Computed values

- Y2PdAu (0 0 1) surface (P21/m), Y termination above Pd: r²SCAN vacuum work function 2.64 eV